First-principles data

RuO2 (space group P42/mnm), interstitial He, under 1 bar of He, if no compound forms
functional: PBEsol on rescaled r2SCAN geometries
remark: not checked against measurements; run without spin, though r2SCAN would give the crystal moments
log₁₀ solubility of He (He/host atomic ratio) at 100 °C: -35.4
log₁₀ solubility of He (He/host atomic ratio) at 400 °C: -22.5
log₁₀ solubility of He (He/host atomic ratio) at 800 °C: -16.5